* ScNi2 (space group Fd-3m): GGA-PBEsol calculated E_g 0.0 eV
* Pd1 Sc2 Si2 (space group C2/m), -1.2% strain applied along the [001] axis: HSE calculated E_g 0.0 eV
* hexagonal Ta2N (space group P-31m): v2-sregTM calculated E_g 0.0 eV [observed: Ta2N (hexagonal, P63/mmc): band gap = 0 eV (metallic, no gap)]
* HfTiAg (space group P4/mmm): WC calculated E_g 0.0 eV
* Al1 B4 Mn3 (space group Pmmm): PBEsol+DMFT calculated E_g 0.0 eV
* Ni2 Pd9 Se1 (space group P4/mmm): HSE calculated E_g 0.0 eV
* Mg3 S1 Te2 (space group Imm2): r²SCAN calculated E_g 2.6 eV
* ordered PbS0.25Se0.25Te0.5 (space group Imm2): HSE calculated E_g 0.8 eV
* 1T-SnS2: GLLB-SC calculated E_g 2.9 eV [observed: band gap = 2.2 eV (298 K, direct)]
* Rb2TeCl4Br2 (space group I4/mmm), +1.6% uniaxial strain along [110]: AM05 calculated E_g 2.3 eV
* Fe5 Mn1 Pd2 (space group Pmmm), biaxial ε_∥ = -1%, (001) plane: r²SCAN calculated E_g 0.0 eV
* Al1 Nb1 W2 (space group P4/mmm), P4/mmm site ordering, fraction of unlike pairs = 33%: HSE12s calculated E_g 0.0 eV
* C2HgN2Se2 (space group C2/m): rev-vdW-DF2 calculated E_g 1.6 eV
* Al5 Nb1 Ti6 (space group P2/m): LDA calculated E_g 0.0 eV
* In2 Na1 Ni2 (space group C2/m): LDA+U calculated E_g 0.0 eV
* Xe (space group Im-3m), at a pressure of 1.5 GPa: r2SCAN+D3(BJ) calculated E_g 7.1 eV [observed: Xe (solid, Fm-3m) at ambient pressure: band gap = 9.32 eV (4.2 K, exciton absorption series limit)]